SnHfS4, nanosheet, constrained to the SnPtS4 lattice / PBE / ionization potential 6.47 eV